First-principles data

With HSE06, we obtain for Zn replacing Hf near the interface of an amorphous HfO$_{2}$ layer on amorphous InGaZnO$_{4}$ (5.5 Å deep in the a-HfO$_{2}$ layer measured from interface 2, bonded to 7 O) (remark: one site in one model) a net spin moment (charge state -1) of 1 μB, a length of the Zn atom's shortest bond, to O (charge state -1) of 1.913 Å, an intrinsic atomic orbital (IAO) charge of the Zn atom (charge state -1) of 1.54 e and a largest Hirshfeld spin of one atom, on O (charge state -1) of 0.44 μB. Calculations on an S vacancy with added H near the interface of amorphous Al$_{2}$O$_{3}$ on monolayer MoS$_{2}$ (at a depth of 1.5 Å in single-layer MoS$_{2}$ from interface 1) with HSE06+D3(BJ) (remark: one site in one model) yield a net spin moment (charge state 0) of 1 μB, a length of the H atom's shortest bond, to Mo (charge state 0) of 1.919 Å, an intrinsic atomic orbital (IAO) charge of the H atom (charge state 0) of -0.21 e and a largest Hirshfeld spin of one atom, on Mo (charge state 0) of 0.74 μB. Calculations on a Ga vacancy near the Si$_{3}$N$_{4}$ interface on both polar faces of Al$_{0.25}$Ga$_{0.75}$N (distance into Al$_{0.25}$Ga$_{0.75}$N from interface 1 of 5.8 Å, interface 1 being the metal-polar (0001) face of Al$_{0.25}$Ga$_{0.75}$N against Si$_{3}$N$_{4}$, neighbours 4 N) with HSE06 (remark: one site in one model) yield a net spin moment (charge state -3) of 0.00 μB and a shortest distance across the vacancy, N-N (charge state -3) of 3.46 Å. With HSE06, we obtain for Ga vacancy (V_Ga) near the heterojunction of pseudomorphic Al$_{0.5}$Ga$_{0.5}$N with GaN(0001) (4.1 Å into Al$_{0.5}$Ga$_{0.5}$N off interface 1, where GaN presents its Ga face (0001) to Al$_{0.5}$Ga$_{0.5}$N, 4×N coordination) (remark: one site in one model; a broken-symmetry spin state) a net spin moment (charge state +1) of 0.00 μB, a shortest distance across the vacancy, N-N (charge state +1) of 3.56 Å and a largest Hirshfeld spin of one atom, on N (charge state +1) of -0.74 μB.